DFT results

According to DFT-LDA, tetragonal Fe1 Pd1 Pt2 (P4/mmm) (+0.75% uniaxial strain along [110]) has a magnetic moment of 1.0 μB/atom.